At the DFT (r2SCAN) level, Zn substituting for Al in Ti8Al2CN5 in P-3m1 (16.7% Zn) shows a lattice parameter a of 2.995 Å, a c-axis length of 23.38 Å, a doped-site bond distance d_avg, averaged over the 12 nearest neighbours of 2.907 Å and a per-atom volume change ΔV/V0 of 0.043 %.
At the DFT (PBEsol) level, tetragonal Sr2CaMg3 in P4/mmm, #123 shows a lowest q = 0 optical phonon frequency ν_opt (minus sign if imaginary) of 68.62 1/cm.
According to hybrid DFT (HSE06), S(Se) (site 1 of 2) in orthorhombic Y4AsSe3 in Cmmm, #65 (1 in 12) has a DOS near EF (about ±0.4 eV) of 0.356 states/eV per atom.
According to MACE-MPA-0 (machine-learned potential), KNaCu2Te2 in P-3m1 has an elastic tensor component C44 of 8.77 GPa, a Hill-averaged Poisson ratio of 0.268, an isotropic aggregate VP of 3.336 km/s, a polycrystalline shear wave velocity of 1.877 km/s and a Debye temperature from elastic constants of 206.1 K.
According to SCAN, the (010) surface plane of orthorhombic LiTaO3 in Cmcm, #63 (15.1 Å film) (remark: doubtful: it includes the strain energy of another functional's geometry) has an E_surf of 3.34 J/m².
According to hybrid DFT (HSE06), Sr7Ag3 in P63mc has a DOS near EF (about ±0.4 eV) of 0.714 states/eV per atom.
At the DFT (r2SCAN) level, the (001) surface plane of cubic Au4Al in P213, #198 (6.9 Å film) (remark: doubtful) shows a DOS near EF (about ±0.2 eV) of 0.326 states/eV per atom.
At the DFT (PBEsol) level, neutral Sc(Ca) in tetragonal CaScSb in P4/nmm, #129 (24-atom cell) shows a DOS near EF (about ±0.4 eV) of 1.007 states/eV per atom.
According to DFT (PBEsol), orthorhombic In3Se2 in Fdd2, #43 has a lowest q = 0 optical phonon frequency ν_opt (minus sign if imaginary) of 43.21 1/cm.
According to DFT (PBEsol), Pb2As3O6Br in P21/m has a calculated largest eigenvalue gap in the neighborhood of the Fermi level of 3.146 eV and a calculated energy of the lowest unoccupied state relative to the highest occupied state of 3.146 eV.
According to DFT (PBEsol), the (110) surface plane of tetragonal HfTi4C2N3 in I4mm, #107 (6.5 Å film) has an E_surf of 1.61 J/m².
At the DFT (r2SCAN) level, Te(Bi) (site 1 of 2) in rhombohedral LiIrBi2O6 in R3, #146 (1 in 8) shows a DOS near EF (about ±0.4 eV) of 0.427 states/eV per atom.
At the DFT (r2SCAN) level, Hf(Sc) in cubic ScTaAl4 in F-43m, #216 (1 in 4) shows a substitution energy of 0.09 eV.
At the TM level, a neutral S interstitial in MnSnIn4S8 in R3m (28-atom cell) (remark: not the ground state) shows a DOS near EF (about ±0.4 eV) of 0.212 states/eV per atom, a DOS spin polarization near EF of -68.37 %, a total magnetic moment per cell of 4.085 Bohr magnetons and a largest on-site spin moment of 2.468 Bohr magnetons.
According to r2SCAN+rVV10, Te(S) (site 2 of 2) in monoclinic MgCu2SiS3Se in Cm, #8 (1 in 12) has a substitution energy of 1.52 eV.
According to MS-B86bl, the (100) surface plane of tetragonal TaNb2Si2 in P4/mbm, #127 (13.4 Å film) (remark: doubtful: it includes the strain energy of another functional's geometry) has an E_surf of 2.51 J/m².
According to r2SCAN+SOC, neutral Sn(Ge) in hexagonal GeSi2C2Sn in P63mc, #186 (36-atom cell, from the pure elements) (remark: doubtful: it includes the strain energy of another functional's geometry) has a formation enthalpy of 1.65 eV.
According to DFT (r2SCAN), the (010) surface of K2CdSbH in P21/m (7.2 Å film) has an E_surf of 0.35 J/m².
According to DFT (PBEsol), the (010) surface plane of monoclinic FePd2Ni6 in C2/m, #12 (7.1 Å film) has a calculated band-gap energy of 0.00 eV.
At the HISS level, the (10-10) surface plane of Ni3Sn-type UPt3 (9.8 Å film) shows a magnetic moment of 0.56 Bohr magnetons per atom.
At the DFT (PBEsol) level, In(Si) in hexagonal Ti4AuSiN2 in P-6m2, #187 (1 in 4) shows a DOS near EF (about ±0.4 eV) of 0.477 states/eV per atom.
At the r2SCAN+D3(BJ) level, neutral Vac(Br) in rhombohedral KIBr2 in R-3m, #166 (28-atom cell) shows a calculated largest eigenvalue gap in the neighborhood of the Fermi level of 1.194 eV and a calculated energy of the lowest unoccupied state relative to the highest occupied state of 0.808 eV.
At the DFT (r2SCAN) level, neutral Vac(C) in hexagonal TiCrC2 in P63/mmc, #194 (32-atom cell, from the pure elements) shows a formation enthalpy of 1.03 eV.
According to DFT (r2SCAN), orthorhombic Nb6Mo5Pt in Immm, #71 has an atomic volume of 16.6 Å^3/atom.